{"compound": "La3YS6", "space_group": "R-3", "system": "electrons", "method": "HSE06 with spin–orbit coupling", "300 K Seebeck coefficient when doped to 1e+18 carriers per cubic centimeter [uV/K]": -680, "300 K Seebeck coefficient when doped to 1e+19 carriers per cubic centimeter [uV/K]": -481, "300 K Seebeck coefficient when doped to 1e+20 carriers per cubic centimeter [uV/K]": -283, "300 K Seebeck coefficient when doped to 1e+21 carriers per cubic centimeter [uV/K]": -92}
{"compound": "SrPt₂Ge₂", "space_group": "P4/nmm", "method": "r2SCAN meta-GGA", "remark": "has imaginary modes", "phonon ω_min (imaginary modes negative) [cm⁻¹]": -37, "maximum phonon frequency [cm⁻¹]": 217}
{"compound": "BaGa₂H₂", "space_group": "P3̄m1", "system": "mobile holes (h⁺)", "method": "r²SCAN with spin–orbit coupling", "remark": "The undoped crystal's own electrons and holes change the coefficient by 10 μV/K or more up to 10²⁰ per cm³ at 300 K, up to 10²⁰ at 600 K and up to 10²⁰ at 900 K, and the second set's often at heavier doping and lower temperature too. Those values, of which some even have their sign reversed, hang on the overlap, and on giving electrons and holes the same relaxation time. r2SCAN can close a real gap. HSE06 gives these bands no gap", "600 K Seebeck coefficient when doped to 1e+18 carriers per cubic centimeter [uV/K]": -25, "600 K Seebeck coefficient when doped to 1e+19 carriers per cubic centimeter [uV/K]": -23, "600 K Seebeck coefficient when doped to 1e+20 carriers per cubic centimeter [uV/K]": -7, "600 K Seebeck coefficient when doped to 1e+21 carriers per cubic centimeter [uV/K]": 37}
{"compound": "Nb₂MoO₆", "space_group": "P2/c", "method": "r²SCAN+U and PBEsol+U", "ε(0)": 33.2}
{"compound": "B2 HfOs", "system": "mobile holes (h⁺)", "method": "r²SCAN with spin–orbit coupling", "remark": "The undoped crystal's own electrons and holes change the coefficient by 10 μV/K or more up to 10²¹ per cm³ at 300 K, up to 10²¹ at 600 K and up to 10²¹ at 900 K, and the second set's often at heavier doping and lower temperature too. Those values hang on the overlap, and on giving electrons and holes the same relaxation time. HSE06 gives these bands no gap", "300 K Seebeck coefficient when doped to 1e+18 carriers per cubic centimeter [uV/K]": 4, "300 K Seebeck coefficient when doped to 1e+19 carriers per cubic centimeter [uV/K]": 4, "300 K Seebeck coefficient when doped to 1e+20 carriers per cubic centimeter [uV/K]": 5, "300 K Seebeck coefficient when doped to 1e+21 carriers per cubic centimeter [uV/K]": 6}
{"compound": "SmOBr", "space_group": "P4/nmm", "method": "r²SCAN+rVV10", "specific heat capacity at constant volume cV (T = 298 K) [J/(g K)]": 0.266}
{"compound": "LiSr₃NbO₆", "space_group": "R3̄c", "system": "conduction-band electrons", "method": "r²SCAN with spin–orbit coupling", "900 K Seebeck coefficient when doped to 1e+18 carriers per cubic centimeter [uV/K]": -777, "900 K Seebeck coefficient when doped to 1e+19 carriers per cubic centimeter [uV/K]": -578, "900 K Seebeck coefficient when doped to 1e+20 carriers per cubic centimeter [uV/K]": -380, "900 K Seebeck coefficient when doped to 1e+21 carriers per cubic centimeter [uV/K]": -181}
{"compound": "Sr2CdUO6", "space_group": "P21/c", "system": "at 300 K", "method": "r2SCAN meta-GGA", "median mean free path of heat-carrying phonons [nm]": 20, "median speed of heat-carrying phonons [km/s]": 2.4, "median lifetime of heat-carrying phonons [ps]": 8.0}
{"compound": "TaIr7", "space_group": "Fm-3m", "method": "r2SCAN meta-GGA", "N(EF) with SOC [per eV per atom]": 0.75, "cohesive energy with SOC [eV/atom]": 6.86}
{"compound": "ScPtIn", "space_group": "P6̄2m", "method": "PBEsol with spin–orbit coupling", "total e–ph coupling constant": 0.57, "partial λ of the lowest three phonon branches relative to λ_tot [%]": 37, "SC transition temperature (Tc) [K]": 1.2, "superconducting critical temperature Tc (anisotropic calculation) [K]": 1.5, "Tc^McMillan [K]": 1.5, "superconducting transition temperature from the Allen–Dynes formula [K]": 1.6}
{"compound": "Ag₂MgGeO₄", "space_group": "I4̄", "method": "r2SCAN meta-GGA", "mean atomic volume [A^3/atom]": 13.7}
{"compound": "KNaNbOF₅", "space_group": "Pna2₁", "system": "at 300 K", "method": "r2SCAN meta-GGA", "phononic part of the thermal conductivity [W/(m K)]": 0.87, "isotopically pure lattice thermal conductivity [W/(m K)]": 0.87, "lattice thermal conductivity including grain-boundary scattering (100 nm grains) [W/(m K)]": 0.81, "phonon thermal diffusivity [mm²/s]": 0.39, "constant-volume heat capacity [MJ/(m³ K)]": 2.22, "heat-capacity-weighted phonon–phonon linewidth in per cent of frequency": 7.2}
{"compound": "LaY7O12", "space_group": "I212121", "system": "at 300 K", "method": "r2SCAN meta-GGA", "third-order force as a percentage of the second-order force for classical thermal displacements": 14, "percentage contribution of four-phonon processes to the scattering of heat-carrying phonons": 2, "Wigner coherence term as a percentage of total κL": 8}
{"compound": "Tm₂Ni₂Al", "space_group": "Immm", "method": "r2SCAN meta-GGA", "dν/dP of the highest-wavenumber mode [cm-1/GPa]": 5.4, "γi of the highest-frequency mode": 1.77, "smallest Gruneisen parameter of phonon modes at 50 cm-1 and above": 1.2, "bulk modulus [GPa]": 104}
{"compound": "CrTiF₆", "space_group": "P1̄", "method": "r²SCAN+U", "F a-axis RMS displacement at 298 K [angstrom]": 0.107, "rms vibrational amplitude of F in the b direction at 298 K [angstrom]": 0.107, "rms displacement of F along c at 298 K [angstrom]": 0.106}
{"compound": "LaMg₂VN₄", "space_group": "Pmn2₁", "method": "r2SCAN meta-GGA", "specific heat capacity at constant volume cV (T = 298 K) [J/(g K)]": 0.499}
{"compound": "Lu₄PdGa₁₂", "space_group": "Im3̄m", "method": "r2SCAN meta-GGA", "ωp [eV]": 3.5, "rms Fermi velocity [×10⁶ m/s]": 0.68, "density of states at the Fermi level for both spins [per eV per atom]": 0.18, "total e–ph coupling constant": 0.28, "electron–phonon transport coupling constant λtr": 0.28, "energy below which phonons contribute 50% of the transport coupling constant λtr [meV]": 14}
{"compound": "Y₂(SeO₃)₃ (yttrium(III) selenite)", "space_group": "P1̄", "method": "r2SCAN meta-GGA", "position of the strongest infrared absorption band [cm⁻¹]": 670, "highest infrared intensity among the vibrational modes [km/mol]": 1836, "infrared intensity sum [km/mol]": 8966, "highest infrared-active longitudinal optical mode frequency [cm⁻¹]": 926}
{"compound": "monoclinic gadolinium orthoniobate", "system": "at 600 K", "method": "r2SCAN meta-GGA", "third-order force as a percentage of the second-order force for classical thermal displacements": 20, "percentage contribution of four-phonon processes to the scattering of heat-carrying phonons": 16, "Wigner coherence term as a percentage of total κL": 23}
{"compound": "KErS₂", "space_group": "R3̄m", "system": "at 600 K", "method": "r²SCAN+rVV10", "third-order force as a percentage of the second-order force for classical thermal displacements": 28, "percentage contribution of four-phonon processes to the scattering of heat-carrying phonons": 13, "Wigner coherence term as a percentage of total κL": 4}
{"compound": "monoclinic silver antimony disulfide", "space_group": "C2/c", "method": "r2SCAN meta-GGA", "optical dielectric constant": 8.27, "ε_ionic": 6.48, "index of refraction (n)": 2.88, "birefringence δ": 0.328, "below-bandgap Fresnel reflectance": 0.234, "αel [Å³ per formula unit]": 16.4, "expt.": "size of the birefringence = 0.45 (miargyrite, at 589 nm)"}
{"compound": "2H-metallic silver", "method": "r2SCAN meta-GGA", "dominant Raman mode frequency [cm⁻¹]": 66}
{"compound": "GdMoO₅", "space_group": "P2₁/c", "method": "HSE06 hybrid DFT", "optical dielectric constant": 3.48, "index of refraction (n)": 1.87, "birefringence δ": 0.042, "below-bandgap Fresnel reflectance": 0.091, "αel [Å³ per formula unit]": 11.2}
{"compound": "LaNiB₃O₇", "space_group": "Cmme", "method": "r²SCAN+U", "computed minimum direct band gap [eV]": 3.94}